DFT results

Within HSE06 + SOC, the junction between InP and In0.6875Al0.3125As0.5625P0.4375 (substrate: InP(110)) is found to have a band offset CBM(In0.6875Al0.3125As0.5625P0.4375) − CBM(InP) of 0.143 eV, a band offset VBM(InP) − VBM(In0.6875Al0.3125As0.5625P0.4375) of -0.145 eV, a calculated band gap Eg of InP of 1.384 eV and a calculated band gap Eg of In0.6875Al0.3125As0.5625P0.4375 of 1.382 eV.